chalcopyrite-type ZnGeP<sub>2</sub> was studied in HSE06, where its theoretical minimum direct band gap equals 2.035 eV. Experiment gives it a smallest direct gap of 2.37 eV (chalcopyrite, 298 K).